DFT results

- β-N4Si3 (P6_3/m, hexagonal), Ti_Si-Mg_Si pair, q = -2, point group C1: RPBE at r2SCAN's lattice average Mg–N bond length over 4 bonds to the defect Mg 1.943 Å